At the r2SCAN meta-GGA level, Cu3IrLa4 in #25 shows a total spin magnetic moment with spin-orbit coupling of 0.37 μB per formula unit.

According to r2SCAN meta-GGA, V2BC in #63 has a Drude plasma frequency of 4.08 eV, a Fermi velocity v_F (rms) of 3.45 ×10⁵ m/s, a resistivity–mean free path product (ρλ) of 10.9 ×10⁻¹⁶ Ω m², a lowest Drude plasma frequency of 3.71 eV, a largest principal plasma frequency of 4.27 eV and a ρ_0λ along the best axis of 9.94 ×10⁻¹⁶ Ω m².